Calculations on GeSi₂O₆ (C2) (-0.75% uniaxial strain along [001]) with GGA-PBE yield a longest distance from Ge to its first shell of neighbours of 1.754 Å and a mean transverse strain of 0.170 %.
Calculations on TiNbGe₂Si₂ (C2) (+0.8% biaxial strain in the (100) plane) with GGA-PBE yield a longest distance from Ge to its first shell of neighbours of 3.396 Å and a strain normal to the (100) plane of -0.340 %.
With r²SCAN, we obtain for Si₂GeP₄ (P2₁/m) (+4.5% uniaxial strain along [001]) a longest distance from Ge to its first shell of neighbours of 2.378 Å and a mean transverse strain of -1.555 %.
Calculations on ordered Ge₀.₂₅Si₀.₇₅O₂ (C2/m) (-1% biaxial strain in the (100) plane) with GGA-PBEsol yield a longest distance from Ge to its first shell of neighbours of 1.896 Å and a strain normal to the (100) plane of 0.999 %.
With rev-vdW-DF2, we obtain for ordered Sn₀.₂₅Ge₀.₇₅Se (Pm) (-0.75% uniaxial strain along [010]) a longest distance from Ge to its first shell of neighbours of 2.621 Å and a mean transverse strain of 0.303 %.
With r2SCAN+rVV10, we obtain for Sn₂Ge₂SSe₃ (Pm) (+1.5% biaxial strain in the (001) plane) a longest distance from Ge to its first shell of neighbours of 2.598 Å and a strain normal to the (001) plane of -0.892 %.
With r²SCAN, we obtain for ordered Sn₀.₆Ge₀.₄ (P4/mbm) (+1% uniaxial strain along [110]) (remark: doubtful) a longest distance from Ge to its first shell of neighbours of 3.297 Å.
Calculations on CGeSi₄ (Imm2) (-3% uniaxial strain along [100]) with GGA-PBEsol yield a longest distance from Ge to its first shell of neighbours of 2.328 Å and a mean transverse strain of 0.846 %.
With rev-vdW-DF2, we obtain for Ge₂BiSb₃Te₈ (Pm) (+1.5% biaxial strain in the (001) plane) a longest distance from Ge to its first shell of neighbours of 2.895 Å and a strain normal to the (001) plane of -1.639 %.
With GGA-PBE, we obtain for ordered Sn₀.₅Ge₀.₅Te (Pm) (+2% biaxial strain in the (001) plane) a longest distance from Ge to its first shell of neighbours of 2.893 Å and a strain normal to the (001) plane of -0.211 %.
Calculations on SiGe (Cm) (+2.4% uniaxial strain along [010]) with GGA-PBEsol yield a longest distance from Ge to its first shell of neighbours of 2.461 Å and a mean transverse strain of -0.507 %.
Calculations on Ge₆SeTe₅ (Cm) (+2% biaxial strain in the (001) plane) with r²SCAN yield a longest distance from Ge to its first shell of neighbours of 3.413 Å and a strain normal to the (001) plane of -1.589 %.
With r²SCAN, we obtain for ordered Ge₀.₁₂₅Si₀.₈₇₅ (Pm) (-1.2% uniaxial strain along [001]) a longest distance from Ge to its first shell of neighbours of 2.407 Å and a mean transverse strain of 0.217 %.
With GGA-PBEsol, we obtain for Ge₅SSe₂Te₂ (Cm) (-3% biaxial strain in the (001) plane) a longest distance from Ge to its first shell of neighbours of 3.074 Å and a strain normal to the (001) plane of 4.099 %.
With GGA-PBEsol, we obtain for VW3Ge2Si6 (Cm) (+2% biaxial strain in the (100) plane) a longest distance from Ge to its first shell of neighbours of 2.736 Å and a strain normal to the (100) plane of -0.743 %.
Calculations on HfGeO₄ (Cmmm) (-0.8% biaxial strain in the (010) plane) with GGA-PBEsol yield a longest distance from Ge to its first shell of neighbours of 1.947 Å and a strain normal to the (010) plane of 0.156 %.
Calculations on thortveitite-type In₂Ge₂O₇ (at 15 GPa) with GGA-PBEsol yield a longest distance from Ge to its first shell of neighbours of 1.740 Å and a change in volume of -9.925 %.
With r²SCAN, we obtain for SnGe (Imm2) (-1% uniaxial strain along [010]) a longest distance from Ge to its first shell of neighbours of 2.651 Å and a mean transverse strain of 0.229 %.
With GGA-PBEsol, we obtain for FeGe₂ (Fmmm) (+2% biaxial strain in the (001) plane) a longest distance from Ge to its first shell of neighbours of 3.176 Å and a strain normal to the (001) plane of -0.900 %.
Calculations on Sn₂Ge₂SeTe₃ (Cm) (-0.75% uniaxial strain along [001]) with r²SCAN yield a longest distance from Ge to its first shell of neighbours of 3.371 Å.
Calculations on TiVGe₂ (Pmmm) (at 4.5 GPa) with GGA-PBEsol yield a longest distance from Ge to its first shell of neighbours of 2.896 Å and a change in volume of -2.966 %.
Calculations on ordered WGe₀.₅Si₁.₅ (Cm) (-3.6% biaxial strain in the (001) plane) with GGA-PBE yield a longest distance from Ge to its first shell of neighbours of 2.687 Å and a strain normal to the (001) plane of 2.046 %.
Calculations on Ge4SSe3 (P21) (-1.2% uniaxial strain along [010]) with rev-vdW-DF2 yield a longest distance from Ge to its first shell of neighbours of 2.625 Å and a mean transverse strain of 0.347 %.
With GGA-PBEsol, we obtain for SnAsGe₂ (Pmm2) a longest distance from Ge to its first shell of neighbours of 2.887 Å.